{"compound": "Nb at the Σ5 (210)[001] symmetric tilt grain boundary in fcc Rh", "system": "most stable site, one solute atom per 0.81 nm²", "method": "r2SCAN", "shortest Nb-Rh distance from the solute [Å]": 2.61, "Bader charge of the Nb solute [e]": 1.51, "Voronoi volume of the Nb solute [Å³]": 15.3}